DFT results

| compound | symmetry | system | method | result |
|---|---|---|---|---|
| tetragonal Nb₂TiMoC₄ | I-4m2, No. 119 | silver atom occupying a molybdenum lattice site, site fraction 1/4 | PET-OMat-S (machine-learned potential) | energy of substitution 4.14 eV |
| tetragonal Ca₂LaPt₂ | I4/mmm, No. 139 | - | HSE | density of states N(E) averaged over approximately E_F ± 0.4 eV 0.490 states/eV per atom |
| Zr2V3Ir | R-3m | - | GGA-PBEsol | second-order elastic constant C44 78.19 GPa; Voigt-Reuss-Hill Poisson ratio ν_VRH 0.337 |
| rhombohedral AgCu₂Sn₄(10-11) slab | R-3m, No. 166 | 3.7 Å thick film | SOGGA | calculated band gap 0.00 eV |